Simulation summary

TlAgTeF6 (P3); r²SCAN; main component V<sub>zz</sub> of the EFG tensor at Tl: -1.64 ×10²¹ V/m²; η of the EFG at Tl: 0.00; main component V<sub>zz</sub> of the EFG tensor at Ag: 11.3 ×10²¹ V/m²; η of the EFG at Ag: 0.00; main component V<sub>zz</sub> of the EFG tensor at Te: -30.9 ×10²¹ V/m²; η of the EFG at Te: 0.00
tetragonal Sr<sub>4</sub>CaCr<sub>2</sub>O<sub>6</sub>S<sub>2</sub> (#115); r²SCAN; main component V<sub>zz</sub> of the EFG tensor at Ca: -3.14 ×10²¹ V/m²; η of the EFG at Ca: 0.00; Ca NQCC (absolute value): 3.10 MHz; highest zero-field quadrupole resonance frequency of the Ca nuclei: 0.664 MHz; main component V<sub>zz</sub> of the EFG tensor at Cr: 6.74 ×10²¹ V/m²; η of the EFG at Cr: 0.01